Calculations on Sc$_2$ZrNiCu$_2$Ga$_3$ (Imm2) with HSE06 hybrid DFT (remark: doubtful: it includes the strain energy of another functional's geometry) yield an energy relative to the ordered Amm2 structure of -1.187 meV/atom. With DFT-LDA, we obtain for Nb3VAu2 (C2/m) (remark: doubtful: it includes the strain energy of another functional's geometry) an energy relative to the ordered Amm2 structure of 0.204 meV/atom. With mBEEF, we obtain for RbScGaF$_7$ (Imma) (remark: doubtful: it includes the strain energy of another functional's geometry) an energy relative to the ordered Amm2 structure of -12.40 meV/atom.